First-principles data

1. CoSi (P213), free-standing 1.1 nm thick (100) film, 20 atomic layers, both faces Co/Si-terminated and cut 0.87 Å above the next Co/Si layer, with 5.2 F atoms/nm² adsorbed in an ordered layer on the top face: RPBE on rescaled r2SCAN geometries (remark: not checked against measurements) fluorine adsorption energy ΔE$_{ads}$ per adatom (referenced to ½ F$_{2}$, negative if favorable, without zero-point correction) -3.58 eV
2. amorphous In-Ga-Zn oxide (In:Ga:Zn = 3:1:2), O atom (bonded to 3 In and 1 Zn; 3.56 Å from the defect) at an O vacancy (charge +2; the missing O was bonded to 3 In and 1 Zn; nearest metals Zn at 1.9 Å, In at 1.9 Å, In at 2.6 Å, In at 2.9 Å and In at 3.0 Å): DFT (r2SCAN) (remark: such values missed their lab check; a learned potential made the glass; the sign means little, as η is near 1) ¹⁷O quadrupole coupling C_Q (eQV_zz/h) -2.21 MHz, asymmetry parameter η of the electric field gradient tensor 0.94
3. AlMe3 adsorbed on bare IrO2(110), coverage 0.83 per nm², intact: r2SCAN+rVV10 (remark: this method missed its lab check; the thin slab distorts; counts from the monomer, though the vapour can be largely dimers; at best metastable, as a reacted form is lower in r2SCAN+rVV10) adsorption energy E$_{ads}$ (negative = exothermic) -2.26 eV
4. SiMe3(OEt) adsorbed on 4H-SiC(0001), with one OH on each top Si atom, coverage 1.02 per nm², intact: RPBE-D3//r2SCAN+rVV10 (remark: not checked against measurements; an idealized termination) adsorption energy E$_{ads}$ (negative = exothermic) -0.52 eV
5. 4-atom Au cluster on Ru(0001), with a full layer of H in fcc hollows, lowest heaped or upright form: r2SCAN+rVV10 minimum Au-Au interatomic distance in the cluster 2.68 angstrom, minimum distance to surface H atoms 1.92 angstrom, Bader net charge on the supported cluster (positive = electron-deficient) -0.16 e, Hirshfeld-partitioned net spin moment on the supported cluster 0.0 Bohr magnetons, adhesion energy relative to the free cluster frozen in its supported geometry (positive = bound) 5.95 eV
6. the gas-phase dissociation GaCl(NMe2) → GaCl + NMe2: r2SCAN-D4//ωB97X-D3(BJ) (remark: not checked against measurements) 0 K bond dissociation energy 0.84 eV
7. adsorbed HfBr$_{4}$ on the O-terminated TiN(111) surface, where O fully occupies the next N layer and every third O carries one H, coverage 1.08 per nm², intact: rev-vdW-DF2 (remark: an idealized termination) shortest adsorbate–surface Hf–O distance 2.03 angstrom
8. V_O defect in the interface region of a-HfO$_{2}$ on a-InGa$_{3}$Zn$_{2}$O$_{8}$, 0.1 Å into the amorphous HfO2 from interface 2, at a site bonded to 2 Hf + 1 In + 1 Zn, Fermi level at the VBM of amorphous InGa3Zn2O8, against O2 molecules: DFT (r2SCAN) (remark: one site in one model; the defect moves or rebonds away from this site; not converged with the cell's size; a lower structure may be missing; not checked against measurements) defect formation energy E$_{f}$ for q = +2 -1.09 eV
9. wurtzite CdS, Y$_\text{Cd}$: DD-RSH-CAM + a hydrogenic model with r2SCAN's band mass (remark: this method missed its lab check) transition level ε(+/0) measured from the VBM 2.78 eV, transition level ε(+/0) measured down from the CBM 0.03 eV
10. In/Ta co-substituted Pca2₁ Hf$_{0.5}$Zr$_{0.5}$O$_{2}$ (In on 12.5% of cation sites, Ta on 12.5% of cation sites), stress-free, one quasi-random Hf12Zr12In4Ta4O64 cell: hybrid DFT (HSE06) one third of the trace of the static dielectric tensor at fixed strain 23.8, ε$_{a}$ at fixed strain (static, long axis) 20.1, constant-strain static dielectric constant, b-axis component 26.0, clamped static relative permittivity along the polar axis c 25.1
11. the gas-phase dissociative ionization e⁻ + Si(OH)(OEt) → Si(OH) + OEt⁺ (rearranged) + 2 e⁻: r2SCAN-D4//ωB97X-D3(BJ) (remark: not checked against measurements) thermodynamic threshold energy at 0 K 10.98 eV
12. adsorbed BH$_{2}$Cl on Co(0001): r2SCAN+rVV10//rev-vdW-DF2 (remark: the same calculation in rev-vdW-DF2 missed its lab check on binding energies) harmonic Gibbs free energy of adsorption at 10 Pa and 200 °C -0.94 eV, harmonic Gibbs free energy of adsorption at 10 Pa and 300 °C -0.68 eV, harmonic Gibbs free energy of adsorption at 10 Pa and 400 °C -0.43 eV
13. Si (Fd-3m), In on Si's site at the perfect screw dislocation, Burgers vector 1/2⟨110⟩, line along ⟨110⟩, core structure: glide set, reconstructed with a double period, one defect per 15.4 Å of line: HSE06 on r2SCAN geometries (remark: the same calculation in r2SCAN missed its lab check) defect–dislocation interaction energy, attraction counted as positive, Fermi energy 0.22 eV above the valence band edge 0.72 eV, defect–dislocation interaction energy, attraction counted as positive, Fermi energy 0.95 eV above the valence band edge 0.54 eV
14. the aqueous cleavage of the Ge-H bond of GeH(SiH3)2-H (a cluster model of SiGe) by water, 3 further explicit waters, in pure water, direct path with no adduct: ωB97M-V/C-PCM//B3LYP-D4 (remark: this method missed its lab check; the change with temperature is unreliable; ωB97M-V's barriers for Ge and SiGe are far above those from measured etch rates) common logarithm of the transition-state theory (TST) rate per bond per second in pure water at 80 °C -18.2, common logarithm of the transition-state theory (TST) rate per bond per second in pure water at 160 °C -14.0
15. an extra Cu atom in amorphous Ru70Ta30, relaxed from the largest voids, mean over sites: DFT (r2SCAN) (remark: a learned potential made the glass) Bader charge of Cu at rest -0.32 e, volume of the Bader basin of Cu at its resting site 12.2 Å³, Cu magnetic moment at the energy minimum 0.0 Bohr magnetons, d$_{NN}$ of Cu at its relaxed site 2.47 angstrom
16. gas-phase protolysis Pt(MeCp)(CH3)3 + H2O2 → Pt(MeCp)(CH3)2(OOH) + CH4: transition-state theory with Eckart tunneling on PBE0-D3(BJ)//ωB97X-D3(BJ) (remark: the same calculation in ωB97M-V missed its lab check on rates) log₁₀[k$_{∞}$(100 °C)/(cm³ molec⁻¹ s⁻¹)] -35.7, log₁₀[k$_{∞}$(200 °C)/(cm³ molec⁻¹ s⁻¹)] -31.4, log₁₀[k$_{∞}$(300 °C)/(cm³ molec⁻¹ s⁻¹)] -28.5, log₁₀[k$_{∞}$(400 °C)/(cm³ molec⁻¹ s⁻¹)] -26.4
17. m-ZrO$_{2}$, Zr$_\text{i}$, charge +3, spin 1/2, about C1 symmetry, nucleus: O with 4 Zr at 2.07 to 2.30 Å, 4.02 Å from the atom with the most spin: PBEsol on HSE06 geometries isotropic hyperfine parameter a for ¹⁷O -0.11 MHz, b(¹⁷O) in A∥ = a + 2b -2.30 MHz, electric quadrupole interaction constant eQV_zz/h of O-17 0.70 MHz, N↑ − N↓ in the atom's Voronoi cell 0.018 electrons
18. the reaction CH2CO* → CH2* + CO* on Ni-terminated δ-Ni2Si(100) (axes b < a < c): rev-vdW-DF2 (remark: this method missed its lab check) E$_{a}$ from the adsorbed reactant 0.16 eV, saddle-point energy with respect to the gaseous reactant -1.24 eV
19. SiO$_{2}$ glass, reaction Si-O + H2 → Si-H + H-O of one molecule with one Si-O bond, at the bond with the lowest transition state found: rev-vdW-DF2 on r2SCAN+rVV10 geometries (remark: barely checked against measurements; a learned potential made the glass; probably about 0.2 eV too low, to judge by coupled cluster on molecules) activation barrier ΔE‡ referenced to the molecule's most stable precursor state at the bond 1.89 eV
20. an isolated pair of neutral He and Te atoms, lowest electronic state found: scalar-relativistic r2SCAN energy of the HOMO with the atoms 0.35 Å apart -7.60 eV, energy of the HOMO with the atoms 0.4 Å apart -7.67 eV, energy of the HOMO with the atoms 0.45 Å apart -7.70 eV, energy of the HOMO with the atoms 0.5 Å apart -7.66 eV, energy of the HOMO with the atoms 0.6 Å apart -7.35 eV, energy of the HOMO with the atoms 0.7 Å apart -6.96 eV
21. clean Cu(111), reaction [C2H5O]* + Hf(NEtMe)4 → NEtMe* + [C2H5O]Hf(NEtMe)3 (Hf(NEtMe)4 = tetrakis(ethylmethylamido)hafnium) at a full inhibitor layer of ethanol (bound by EtOH → C2H5O* + ½ H2; 4.7 per nm²), less one molecule per cell,, 1.48 nm² cell, gas at 10 Pa: transition-state theory on r2SCAN+rVV10 (remark: not checked against measurements; with estimated vibrations) log10 of the forward prefactor in s⁻¹ at 250 °C, with the adsorbed state as the initial state 12.4, base-10 logarithm of the unimolecular rate constant from the adsorbed state in s⁻¹ at 250 °C 2.2
22. amorphous In-Ga-Zn oxide (In:Ga:Zn = 1:4:1), nearest metal to an H on metal at interstitial H (charge -1): r2SCAN ΔSCF (remark: not checked against measurements; a learned potential made the glass; some sites include a lasting rearrangement of the glass; most sites probably have a lower form) 1-standard-deviation spread of the Ga 2p XPS chemical shift over the 6 sites at which that atom is gallium 0.18 eV
23. Si3≡Si• dangling bond near the HfO$_{2}$/Si(001) interface, 0.6 Å into the Si from interface 1, the upper (001) face of Si against HfO2, total charge 0, reaction: Si-H → bare Si + H in a nearby bond: hybrid DFT (HSE06) (remark: one path at one site in one model; the products have a lower arrangement; this method missed its lab check) energy of the transition state relative to the final state 0.57 eV, total-energy change from initial to final state 1.83 eV
24. gas-phase dissociative ionization e⁻ + Si(OH)3(OMe) → Si(OH)3⁺ + OCH3 + 2 e⁻: r2SCAN-D4//ωB97X-D3(BJ) (remark: not checked against measurements) thermodynamic threshold energy at 0 K 11.79 eV